Simulation summary

B3LYP-D4/C-PCM predicts that the third transition state in the aqueous cleavage of the Ge-O bond of GeF3-OSi(OH)3 (a cluster model of a silicate of Ge) by HF2⁻ (3 further explicit waters, etchant at 1 mol/L, associative path; at this point: 3 H transfers) has a Ge–O distance to the leaving group of 1.974 angstrom and an abs(ν_imag) of 328 cm⁻¹.

B3LYP-D4/C-PCM gives the third intermediate in the aqueous cleavage of the Ge-O bond of Ge(OH)2F-OSiH3 (a cluster model of SiGe's oxide) by OH⁻ (3 further explicit waters, etchant at 1 mol/L, associative path; at this point: adduct) a Ge–O distance to the leaving group of 1.872 angstrom.

B3LYP-D4/C-PCM gives the second transition state in the aqueous cleavage of the Ge-O bond of Ge(GeH3)(OH)2-OGeH3 (a cluster model of germanium's native oxide) by HF2⁻ (3 further explicit waters, etchant at 1 mol/L, associative path; at this point: Ge-O breaks and H transfer) a Ge–O distance to the leaving group of 2.064 angstrom and an abs(ν_imag) of 75 cm⁻¹.